Simulation summary

At the r2SCAN+rVV10 level, monoclinic P21/c ZrO2 doped with 6.25% Ce on the cation sites (in-plane cell vectors of the polar phase's (001) plane scaled by +2% biaxial strain, own orientation of lowest energy, one special quasi-random Zr30Ce2O64 cell) shows an average effective coordination number of Ce of 6.7, a d_mean(Ce), bond length of 2.250 Å, an average effective coordination number of Zr of 6.7, a d_mean(Zr), bond length of 2.143 Å, an average effective coordination number of O of 3.4 and a d_mean(O), bond length of 2.150 Å. According to r2SCAN+rVV10, tetragonal (P42/nmc) HfO2 with Ce on 12.5% of the cation sites (clamped to the polar phase's (111) plane at 0% biaxial strain, in its own lowest orientation, one quasi-random Hf28Ce4O64 cell) (remark: the tetragonal cell is distorted, and is tetragonal only on average) has an average effective coordination number of Ce of 7.6, a d_mean(Ce), bond length of 2.311 Å, an average effective coordination number of Hf of 6.7, a d_mean(Hf), bond length of 2.134 Å, an average effective coordination number of O of 3.4 and a d_mean(O), bond length of 2.152 Å.